DFT results

DFT-PBEsol gives the NbTa7(100) surface (space group I4/mmm) (9.3 Å slab) a work function Φ of 4.88 eV.
hybrid DFT (HSE06) predicts that the GeNi2SiTa2(010) surface (space group Pmc2_1) (14.1 Å slab) has a work function Φ of 4.31 eV.
DFT (r2SCAN) gives the Au2Cu8Ge(110) surface (space group C2/m) (9.6 Å slab) a work function Φ of 4.58 eV.
rev-vdW-DF2 gives the RuTa5(110) surface (space group P4/mmm) (4.5 Å slab) a work function Φ of 4.77 eV.